DFT results

the gas-phase reaction HfCpCl3 + SiF(OH)(OSiH3)2 → Hf(OSiF(OSiH3)2)Cl3 + CpH (second reactant: a molecular model of a silanol beside a fluoride; surface modeled: silica) was studied in transition-state theory with Eckart tunneling on ωB97M-V//ωB97X-D3(BJ) (remark: not checked against measurements; another of the model's groups binds in the highest saddle, which may lie too low), where its log10 of the reaction efficiency k/k_coll at 100 °C in the high-pressure limit equals -16.4, its log10 of the reaction efficiency k/k_coll at 200 °C in the high-pressure limit equals -14.9, its log10 of the reaction efficiency k/k_coll at 300 °C in the high-pressure limit equals -13.8 and its log10 of the reaction efficiency k/k_coll at 400 °C in the high-pressure limit equals -13.0.

Within r2SCAN+rVV10, the ligand transfer F* + HCl → Cl* + HF, which hands Cl to a top Al atom (originally bonded to 2 O and 2 F) on amorphous Al₂O₃ with 7.2 F/nm² (1.11 nm² cell) (remark: this method missed its lab check on barriers; a lower path may exist; one patch of a glass that a learned potential made; the barrier may be largely the molecule's release from another site; the surface is metastable, as it has a lower form) is found to have an activation energy from the adsorbed state of 0.72 eV, a transition state energy with respect to the separated reactants of 0.12 eV, an energy barrier of the back reaction from the adsorbed products of 0.36 eV and an overall activation barrier including product desorption (maximum energy increase from any state to a subsequent one) of 0.84 eV.

Within rev-vdW-DF2 on r2SCAN+rVV10 geometries, the reaction Hf-O + NH3 → Hf-NH2 + H-O of one molecule with one Hf-O bond in amorphous HfSiO4 (at one 1.93 Å bond picked for a low transition state, with the attacked Hf bonded to 6 O, and the leaving O to 2 Hf at an angle of 144° to the bond) (remark: barely checked against measurements; a learned potential made the glass; other bonds change too; probably about 0.2 eV too low, to judge by coupled cluster on molecules; the search is unsure in glasses with a metal; includes the molecule's move from another atom, where it may react more easily; the attacked bond doesn't fully break) is found to have a barrier to reaction from the molecule's energetically most favourable state beside the bond of 0.46 eV.

Within rev-vdW-DF2, the surface reaction PF(ads) → F(ads) + P(ads) on Si-terminated t-MoSi₂(112), t = tetragonal is found to have a TS F···P distance (bond cleavage) of 1.78 Å, a magnitude of the TS imaginary frequency with the slab atoms held fixed of 123 cm-1, a transition-state net Bader charge of the adsorbate of -0.94 e and a zero-point energy correction to the forward activation energy of -0.03 eV.

Within HISS, a regular Si-Si bond with added H near the interface of SiO2 on Si(001) (model 3) (1.6 Å into the Si from interface 1) (remark: one site in one model; the passivant doesn't stay bonded at the defect; the defect moves or rebonds away from this site; not checked against measurements) is found to have a binding energy with respect to atomic H (positive = exothermic binding), q = 0 → 0 of 1.87 eV, a H binding energy with respect to the isolated atom, Fermi energy at the centre of the Si band gap (positive if binding is favourable) of 1.87 eV and a binding energy E_b with respect to a free H atom (E_F at the Si CBM, E_b > 0 if bound) of 1.92 eV.

HfO₂:(In,Nb) in the polar Pca2₁ phase, on 3.12% and 3.12% of cation sites respectively (stress-free, one quasi-random Hf30InNbO64 cell, single domain, axis 1 the long one and 3 along the polarization as counted from fluorite) was studied in r2SCAN+rVV10 (remark: not checked against measurements), where its stiffness matrix element C11 equals 399 GPa, its stiffness matrix element C22 equals 413 GPa, its stiffness matrix element C33 equals 402 GPa, its stiffness matrix element C23 equals 134 GPa, its stiffness matrix element C13 equals 116 GPa and its stiffness matrix element C12 equals 154 GPa.

Within PBE0-D3(BJ)//ωB97X-D3(BJ), the gas-phase dissociation WF5(NHtBu) → WF4(NHtBu) + F (remark: not checked against measurements) is found to have a BDE(0 K) of 4.29 eV.

An In atom (with a share of the trapped electrons; neighbours O at 2.10, 2.18 and 2.29 Å; nearest metal Ga at 2.64 Å; 1.36 Å from the defect) at an O vacancy (charge 0; the missing O was bonded to 1 In, 1 Ga and 1 Zn; nearest metals In at 1.4 Å, Ga at 1.6 Å, Zn at 2.3 Å, Zn at 2.8 Å and Zn at 3.0 Å) in InGaZnO₄ with an amorphous structure was studied in r2SCAN ΔSCF (remark: not checked against measurements; a learned potential made the glass), where its In 3d chemical shift in binding energy, referenced to the average of all In sites in the defect-free film equals 0.17 eV.

Within r2SCAN+rVV10//rev-vdW-DF2, Al(EtCp)(CH3)2 adsorbed on Al/Ir-terminated IrAl(110) (remark: the same calculation in rev-vdW-DF2 missed its lab check) is found to have an E_ad (negative = bound) of -3.75 eV and a formation energy referenced to solid Al and gas-phase CH₄ and H₂ of 5.46 eV.

a polar o-phase (Pca21) HfO₂ (011) film with 8 layers of metal ions and vacuum on both sides (polar axis c, 1×2 cell, with 3 × (OH⁻ added on the positive face and H⁺ added on the negative face) per 74 Å² cell) was studied in PBEsol on r2SCAN+rVV10 geometries (remark: not checked against measurements; it may have no barrier to the lower form; sensitive to the arrangement of H; only metastable), where its E_vac at the face with positive polarisation charge referenced to E_vac at the face with negative polarisation charge equals 2.00 eV.

oxygen vacancy near the a-HfO₂/a-Al₂O₃ interface (1.7 Å into the amorphous HfO2 from interface 2, at a site bonded to 1 Al + 2 Hf) was studied in HSE06 (remark: one site in one model; the glass itself may hold the carrier; includes a wider rearrangement of the stack; the carrier is trapped on other atoms nearby; not converged with the cell's size; this method missed its lab check), where its (+1/0) charge transition level above the VBM of amorphous HfO₂ equals 4.84 eV, its (+1/0) charge transition level below the CBM of amorphous HfO₂ equals 0.71 eV, its (+1/0) charge transition level above the VBM of amorphous Al₂O₃ equals 4.59 eV and its (+1/0) charge transition level below the CBM of amorphous Al₂O₃ equals 0.85 eV.

gaseous GaMe2(OPh) (name: dimethyl(phenoxo)gallium) was studied in ωB97X-D3(BJ), where its stockholder (Hirshfeld) charge on Ga equals 0.57 e, its Hirshfeld partial charge on each Me ligand equals -0.13 e and its Hirshfeld charge on the phenoxo ligand equals -0.32 e.

Within HSE06, boron at an interstitial site in 4H-silicon carbide (in its lowest form at each charge) (remark: not checked against measurements) is found to have a relaxation volume for q = +3, E_F at the VBM of 1.4 Å3, a relaxation volume for q = +3, E_F at the CBM of 2.6 Å3, a dE_f/dε_∥ ((001) biaxial strain, tension positive, charge state +3, E_F = E_VBM) of -147 meV/% and a strain derivative of the defect formation energy under uniaxial tension along [100], charge state +3, Fermi level at the VBM of -58 meV/%.

a vacuum-separated Hf₀.₅Zr₀.₅O₂ (001) slab containing 6 cation planes and constructed from the tetragonal structure (space group P42/nmc) (indexed on a 3.6 × 3.6 × 5.2 Å cell, Hf and Zr in alternate planes, with 2 H2O taken up on each face per 26 Å² cell) was studied in r2SCAN+rVV10 (remark: not checked against measurements; it may have no barrier to the lower form; only metastable), where its size of the in-plane polar shift between the cation and anion sublattices in the middle of the film equals 0.137 Å and its size of the out-of-plane polar shift between the cation and anion sublattices in the middle of the film equals 0.000 Å.

H bound to the Nb vacancy in tetragonal niobium trialuminide (NbAl₃) [I4/mmm, No. 139] (H next to 4 Al) was studied in r2SCAN, where its ħω_min of the three H normal modes (frozen host) equals 78 meV, its energy quantum of the second-highest of the three localised hydrogen vibrations with the host held fixed equals 78 meV and its highest vibrational mode energy ħω of H (host atoms fixed) equals 98 meV.

An In atom (bonded to 5 O; to 4 O without the defect; 3.46 Å from the defect) at interstitial H (charge +1; as a hydroxyl; nearest metals In at 2.7 Å, In at 2.8 Å, In at 3.1 Å, In at 3.2 Å and In at 3.2 Å) in In₂O₃ with an amorphous structure was studied in LAK on r2SCAN geometries (remark: such values missed their lab check, which had only other elements; a learned potential made the glass; includes a lasting rearrangement of the glass; the sign means little, as η is near 1), where its ¹¹⁵In C_Q equals -256 MHz.

Within LAK on r2SCAN geometries, an In atom (bonded to 5 O; 3.61 Å from the defect) at an O vacancy (charge +2; the missing O was bonded to 1 In and 2 Ga; nearest metals Ga at 2.0 Å, In at 2.1 Å, Ga at 2.3 Å, Zn at 2.7 Å and In at 3.4 Å) in amorphous indium gallium zinc oxide with an atomic ratio of In:Ga:Zn = 3:1:1 (remark: such values missed their lab check, which had only other elements; a learned potential made the glass) is found to have a ¹¹⁵In C_Q of -304 MHz.

Within unimolecular rate theory on PBE0-D3(BJ), gaseous SiH3I (10 Pa in 100 Pa of N2) (remark: the same calculation in ωB97M-V missed its lab check on main-group rates) is found to have a decadic logarithm of the overall unimolecular decomposition rate by single-step reactions, in s⁻¹, at 100 °C of -20.1, a decadic logarithm of the overall unimolecular decomposition rate by single-step reactions, in s⁻¹, at 200 °C of -13.3, a decadic logarithm of the overall unimolecular decomposition rate by single-step reactions, in s⁻¹, at 300 °C of -8.9, a decadic logarithm of the overall unimolecular decomposition rate by single-step reactions, in s⁻¹, at 400 °C of -5.9 and a temperature where the summed rate of all one-step unimolecular decomposition channels equals 0.01 s⁻¹ of 600 °C.

An O atom (bonded to 2 Ga and 1 Zn; 2.70 Å from the defect) at interstitial H (charge -1; as a hydroxyl; nearest metals Zn at 2.4 Å, Ga at 2.5 Å, In at 2.5 Å, In at 3.0 Å and Ga at 3.2 Å) in amorphous indium gallium zinc oxide with an atomic ratio of In:Ga:Zn = 2:2:1 was studied in r2SCAN (remark: not checked against measurements; a learned potential made the glass; it may ionize in a larger cell; metals trap two of the electrons, and in HSE06 such forms are almost never as stable as charge +1; without the cell's charged background, about 0.2 eV higher per unit of positive charge; with the core hole its sign may differ), where its O 1s binding energy shift in the initial-state approximation, relative to the O mean in the pristine film equals -0.21 eV and its initial-state oxygen 1s core-electron binding energy minus that of the same atom without the defect equals -0.25 eV.

Within optB88-vdW//rev-vdW-DF2, the Ti(NH₃)F*-to-Ti(NH₂)(HF)* step over the N/Ti-terminated TiN(100) facet (remark: the same calculation in rev-vdW-DF2 missed its lab check; only an estimate, as no saddle converged; a reactant or product has no intact minimum) is found to have an activation barrier relative to the adsorbed reactant of 1.79 eV.

C trapped at a vacancy of Al in PtAl2 [Fm-3m] was studied in r2SCAN (remark: not checked against measurements; a lower, broken-up form of the interstitial isn't counted), where its log10 of the vacancy-to-host-atom ratio at which half of the carbon is trapped at 100 °C equals -15.3, its log10 of the vacancy-to-host-atom ratio at which half of the carbon is trapped at 400 °C equals -8.9 and its log10 of the vacancy-to-host-atom ratio at which half of the carbon is trapped at 800 °C equals -6.0.

t-HfO₂:Sr (P42/nmc) with 6.25% Sr on the cation sublattice and 3.12% charge-compensating V_O on the O sublattice (stress-free, one quasi-random Hf30Sr2O62 cell) was studied in PBEsol (remark: not checked against measurements; the tetragonal cell is distorted, and is tetragonal only on average), where its shortest lattice parameter of the pseudocubic cell equals 5.089 Å, its middle pseudocubic lattice parameter equals 5.106 Å and its max(a_pc, b_pc, c_pc) equals 5.149 Å.

Within LAK ΔSCF on r2SCAN geometries, an O atom (of a hydroxyl; neighbours Ga at 1.87 Å (which has 5 O), In at 2.18 Å (6 O); H at 0.984 Å; 0.98 Å from the defect) at interstitial H (charge +1; as a hydroxyl; nearest metals Ga at 2.5 Å, Ga at 2.6 Å, In at 2.7 Å, Ga at 2.7 Å and In at 2.9 Å) in amorphous In-Ga oxide (In:Ga = 1:2) (remark: a learned potential made the glass; includes a lasting rearrangement of the glass; without the cell's charged background, about 0.2 eV higher per unit of positive charge) is found to have an O 1s chemical shift in binding energy, referenced to the average of all O sites in the defect-free film of 1.26 eV.

The reaction N-AlMe2* + NH3 + NH3 → N-AlMe(NH2)* + CH4 + NH3 (co-reactant's ligand exchange; following N-H* + AlMe3 → N-AlMe2* + CH4; the grafted Al is bonded to one N and two NH2 of the surface) on beta-Si₃N₄ (0001) surface, 6.0 NH₂/nm² + 6.0 NH/nm² (1.50 nm² cell) was studied in RPBE//r2SCAN+rVV10 (remark: r2SCAN+rVV10 missed its lab check on barriers), where its activation energy from the adsorbed state equals 1.27 eV and its E_TS relative to separated reactants equals 1.09 eV.

Within scalar-relativistic r2SCAN, the isolated neutral V–In diatomic system (lowest electronic state found, head-on collision, by centre-of-mass energy) (remark: not checked against measurements) is found to have a distance of closest approach at 300 eV of 0.836 Å, a distance of closest approach at 1000 eV of 0.606 Å and a distance of closest approach at 3000 eV of 0.4224 Å.

the reaction H2* → 2 H* on Ni/Si-terminated NiSi(111) precovered with 10.4 Si per nm² (1.16 nm² cell) was studied in harmonic transition-state theory on RPBE//rev-vdW-DF2, where its log10(k_f/s⁻¹) at 200 °C equals 6.0, its log10(k_f/s⁻¹) at 300 °C equals 6.7, its log10(k_f/s⁻¹) at 400 °C equals 7.1, its log10 k_b (s⁻¹ per site, unit coverages) at 300 °C equals -0.5 and its log10 of the reactive sticking coefficient at 300 °C equals -5.8.

Within ωB97M-V/SMD//B3LYP-D4, the aqueous cleavage of the Si-H bond of Si(SiH3)(CH3)(OH)-H (a cluster model of silicon with carbon) by OH⁻ (3 further explicit waters, etchant at 1 mol/L, associative path) (remark: this method missed its lab check) is found to have an E_el(reactant complex) − E_el(separated reactants) of -66.9 kJ mol⁻¹, an E_el(TS1, Si-O formation) − E_el(separated reactants) of -28.1 kJ mol⁻¹, an electronic energy of the adduct intermediate relative to the separated reactants of -44.8 kJ mol⁻¹, an electronic energy of the second transition state relative to the separated reactants (Si-H breaks and 2 H transfers) of -13.3 kJ/mol and an electronic energy change from the isolated reactants to the product complex of -126.1 kJ mol⁻¹.

The band of the wag of SiH2 bonded to two Si (2 modes per cell) at the reacting site before the step H* + H* → H2(g) (with one atom from each of two neighbouring top atoms that aren't dimerised (SiH-H and SiH-H); each site atom also has an outer H) on hydrogen-covered 2×1 silicon (001) surface (2.4 nm² cell) was studied in rev-vdW-DF2 (remark: not checked against measurements), where its I_IR per cell (E ⊥ surface) equals 0.0 km/mol.

Copper replacing germanium in α-germanium telluride was studied in HSE06 + a hydrogenic model with r2SCAN's band mass (remark: spin-orbit coupling matters here, and is left out; less sure for a partly filled d or f shell; this method missed its lab check), where its acceptor ionization energy (0/-) equals 0.00 eV and its E_c − ε(0/-) equals 0.73 eV.

Within PBEsol ΔSCF on r2SCAN+rVV10 geometries, a Cl atom (in ClMoO2; bonded to Mo; accepting an H bond from O) of the adsorbed product of the step O-H* + MoO2Cl2 → O-MoO2Cl* + HCl on OH-terminated MgO(111) with a bridging OH density of 13.1 nm⁻² (coverage 1.09 per nm²) (remark: its lab check passed, but had no case like this; the product may have lower forms) is found to have a Cl 2p3/2 binding energy (referenced to the vacuum level of the adsorbate-free surface, calibrated to one measured line) of 201.46 eV.

Sb-doped Si₃Ge (P-4m2, 2.08% of Si sites substituted, 7.5×10²⁰ cm⁻³) (ordered alloy, periodic array of neutral dopants, site beside 2 Si and 2 Ge, at the undoped r2SCAN lattice, site symmetry mm2, no spin-orbit coupling) was studied in r2SCAN (remark: the same calculation in HSE06 missed its lab check; another form is close in energy, and other methods may prefer it; the sampled k-points may miss some valleys), where its m*_e,opt of the undoped host at matched carrier density with jellium compensation equals 0.444 mₑ and its unscreened plasma energy ħω_p of the undoped host at the same electron density in jellium equals 1.53 eV.

Within rev-vdW-DF2, N–O bond cleavage in adsorbed NO on Cu(111), leaving N* and O* (remark: this method missed its lab check) is found to have an activation barrier relative to the adsorbed reactant of 1.55 eV.